* orthorhombic Fr2LiVS4 (No. 70): r²SCAN+rVV10 calculated VBM–CBM gap 1.86 eV
* monoclinic Ba3Au4Si4 (No. 12): r2SCAN (remark: metallic, and in good metals electrons carry most of the heat) Pugh's ductility index (B/G) 2.27, longitudinal speed of sound 3.59 km s⁻¹, vt 1.89 km s⁻¹, average sound velocity 2.11 km s⁻¹, Debye temperature (ΘD) 217 K, minimum lattice contribution to the thermal conductivity 0.49 W/m-K
* orthorhombic Ca3Al2Si3 (No. 63): r2SCAN (remark: metallic, and in good metals electrons carry most of the heat) Pugh's ductility index (B/G) 1.46, longitudinal speed of sound 6.38 km s⁻¹, vt 3.82 km s⁻¹, average sound velocity 4.23 km s⁻¹, Debye temperature (ΘD) 444 K, minimum lattice contribution to the thermal conductivity 0.97 W/m-K
* monoclinic KSnCl2F (No. 11): r²SCAN+rVV10 volume 24.1 Å³ per atom
* monoclinic gadolinium tungstate: r2SCAN nearest-neighbour W–O distance 1.75 Å, nearest-neighbour Gd–O distance 2.33 Å
* tetragonal PdCuZnAl (No. 99): r2SCAN R(450 nm) 38 %, R(550 nm) 74 %, R(633 nm) 81 %, R(650 nm) 81 %
* triclinic SrGe2O5 (No. 2): r2SCAN convex hull distance ΔE_hull 10 meV/atom, E_coh per atom 5.22 eV per atom, crystal density 5.43 g/cm3
* AcFeTh2N5 (I4/mcm): r2SCAN g(EF) 0.22 per eV per atom
* tetragonal Sc3Rh2Au (No. 123): r2SCAN Sc 3d orbital occupancy per atom 1.8, occupied Sc 3d band centre relative to EF -2.55 eV, Rh 4d orbital occupancy per atom 8.4, occupied Rh 4d band centre relative to EF -2.88 eV, Au 5d orbital occupancy per atom 9.6, occupied Au 5d band centre relative to EF -5.34 eV
* Ca9Y3Co4O24 (P1): r²SCAN+U m*h (9° off [1−10]) 5.3 m₀, m*h (15° off [111]) 11 m₀, m*h (24° off [11−1]) 19 m₀
* orthorhombic CaIrIn4 (No. 51): r2SCAN maximum ρλ over the transport axes 40.8 ×10⁻¹⁶ Ω m²
* monoclinic MnIn2I4 (No. 11): r²SCAN+U+rVV10 magnetization M 0.00 μ_B/atom